First-principles data

With ωB97X-D3(BJ), we obtain for the gas-phase addition Ta((CH3)3CN)(N(CH3)2)3 + H2 → TaH((CH3)3CNH)(N(CH3)2)3 a Ta partial charge in the first reactant (Hirshfeld scheme) of 0.67 e, a H-H bond length (reacting bond, second reactant) of 0.76 Å and a Mayer bond order (MBO) of the second reactant's reacting H–H bond of 1.00.